Computed values

DFT (r2SCAN) gives ordered LaIr2Sb1.5As0.5 (P-4m2) a shear modulus of 47.3 GPa, a Young's modulus E of 128 GPa, a Poisson ratio (ν) of 0.35, a modulus of hydrostatic compression of 145 GPa, a universal anisotropy factor AU of 0.11 and a B/G ratio of 3.09.

DD-RSH-CAM gives vanadium at the Tb position in F1 S1 Tb1 (P4/nmm) (remark: 4f levels left out) an E(0/−1) - E_VBM of 1.37 eV and an E_CBM - E(0/−1) of 1.26 eV.

r2SCAN+rVV10 predicts that F7 Os1 Pb1 (P-1) has a principal component of the electric field gradient at the osmium site of 3.59 ×10²¹ V/m², a (Vxx − Vyy)/Vzz at the Os site of 0.11, an Os NQCC (absolute value) of 74.8 MHz and a highest Os NQR frequency of 37.5 MHz.

r2SCAN with HSE06 band edges gives a Si vacancy in Ca2 O10 Si2 Sn1 Ti1 (P-1) (remark: further charges may be stable) a no. of unpaired electrons for defect charge +4 of 2.

DFT (r2SCAN) predicts that a MoN contact on AlN(0001) has an interfacial energy of 0.28 J/m².

DFT (r2SCAN) predicts that Ni3 Pt12 W1 (P4/mmm) has a principal component of the electric field gradient at the tungsten site of 1.21 ×10²¹ V/m² and a (Vxx − Vyy)/Vzz at the W site of 0.00.

DFT (r2SCAN) predicts that K2 O6 Rb3 U1 (C2/m) has a hull distance of 39 meV per atom, a crystal binding energy relative to isolated atoms of 4.39 eV atom⁻¹ and a crystallographic density Dx of 4.75 g/cm3.

DFT (r2SCAN) gives Ga1 Ir1 Mg2 Sr1 (P4/mmm) a principal component of the electric field gradient at the iridium site of -15.7 ×10²¹ V/m², a (Vxx − Vyy)/Vzz at the Ir site of 0.00, an Ir NQCC (absolute value) of 310 MHz and a highest Ir NQR frequency of 155 MHz.

r2SCAN0 predicts that 1T-titanium ditelluride has a magnetic moment per atom of 0.00 μ_B/atom.

HSE06 + SOC gives holes in Ba2LuNbO6 (Fm-3m) a thermoelectric power (TEP) at 900 K with doping of 1e+18 per cubic centimetre of 868 uV/K, a thermoelectric power (TEP) at 900 K with doping of 1e+19 per cubic centimetre of 670 uV/K, a thermoelectric power (TEP) at 900 K with doping of 1e+20 per cubic centimetre of 472 uV/K and a thermoelectric power (TEP) at 900 K with doping of 1e+21 per cubic centimetre of 274 uV/K.

DFT (r2SCAN) predicts that Ni3 Pt2 (R-3m) has an avg. Bader charge (Ni) of 0.24 e and an avg. Bader charge (Pt) of -0.36 e.

r2SCAN+rVV10 predicts that the AuZn(110)/NiS(11-20) interface has a work of separation of 1.35 J/m², a minimum atom–atom distance between film and substrate of 2.34 angstrom and a contact potential Vc of -0.59 eV.

r2SCAN with HSE06 band edges predicts that W at the Ta position in M'-yttrium tantalate (P2/c) has a no-phonon line energy for hole trapping by the defect in charge state 0 of 3.96 eV.

r2SCAN+rVV10 gives Ba1 Bi2 Cu1 Pt1 (P21/m) a universal anisotropy factor AU of 0.78.

r2SCAN+rVV10 predicts that Au-197 Mossbauer data on ordered Cs0.5Rb1.5AuP (Pm) has a gold quadrupole splitting Δ of -6.32 mm/s, a principal component of the electric field gradient at the gold site of -59.6 ×10²¹ V/m² and a (Vxx − Vyy)/Vzz at the Au site of 0.01.

DFT (r2SCAN) gives beta-cadmium oxalate (temp. 300 K) a median mean free path Λ of thermal energy carriers of 17 nm.